1. GeIn$_2$Te$_4$Y (space group P2/m): r2SCAN+rVV10 absorptive part of the interband relative permittivity at 3 eV 23, absorptive part of the interband relative permittivity at 5 eV 6.5